DFT results

## Pb2HgNpO8 (Cmmm)
r2SCAN results
field gradient Vzz (Hg): -17.5 ×10²¹ V/m²
field gradient's asymmetry (Hg): 0.96
quadrupole coupling size (Hg): 164 MHz
highest NQR line (Hg): 93.9 MHz

## GaAuTe3 (P-1)
r²SCAN+rVV10 results
field gradient Vzz (Au): 23.4 ×10²¹ V/m²
field gradient's asymmetry (Au): 0.35
quadrupole coupling size (Au): 310 MHz
highest NQR line (Au): 158 MHz

## La2AuZn4Si3 (P-4m2)
r2SCAN results
field gradient Vzz (Au): -22.9 ×10²¹ V/m²
field gradient's asymmetry (Au): 0.00

## Ag3PdF6 (Fmmm)
r²SCAN shifted to the HSE06 gap results
refractive index at 589 nm: 2.53

## Au2La2Sr (P4/mbm)
r2SCAN results
field gradient Vzz (Au): 14.8 ×10²¹ V/m²
field gradient's asymmetry (Au): 0.30
quadrupole coupling size (Au): 195 MHz
highest NQR line (Au): 99.1 MHz

## a-Sc0.9Ta0.1O1.6/GaN stack
r2SCAN results
remark: a learned potential made the glass
insulator density: 4.354 g/cm³
insulator's optical permittivity: 4.284

## LiHF2 (R-3m), free holes
HSE06 + SOC results
Seebeck coefficient at 900 K (doping 1e+18 per cm³): 949 μV/K
Seebeck coefficient at 900 K (doping 1e+19 per cm³): 751 μV/K
Seebeck coefficient at 900 K (doping 1e+20 per cm³): 552 μV/K
Seebeck coefficient at 900 K (doping 1e+21 per cm³): 354 μV/K

## I-42d CuAlTe2(110) on Pnma SnS(100)
r²SCAN+rVV10 with HSE06 band edges results
remark: this method missed its lab check
valence offset (film less substrate): -0.20 eV

## BaS6 (Pbca)
r²SCAN+rVV10 shifted to the HSE06 gap results
direct absorption at 589 nm: 2.6 per μm

## Mg2AuZn (P21/m)
r2SCAN results
field gradient Vzz (Au): 20.8 ×10²¹ V/m²
field gradient's asymmetry (Au): 0.42
quadrupole coupling size (Au): 275 MHz
highest NQR line (Au): 142 MHz

## Ho3LiGe2O8F2 (C2/c), point defect O_F, at the chemical potential limit most favorable to the defect
r²SCAN with HSE06 band edges results
formation energy with Fermi level at valence band top (charge +1): 0.08 eV
formation energy with Fermi level at valence band top (charge 0): 1.44 eV
formation energy with Fermi level at valence band top (charge -1): 3.54 eV

## Al4PdIrY2 (Amm2), recoil-free γ-ray resonance absorption by iridium-193
r2SCAN results
quadrupole splitting (Ir): -1.21 mm/s
field gradient Vzz (Ir): -7.48 ×10²¹ V/m²
field gradient's asymmetry (Ir): 0.55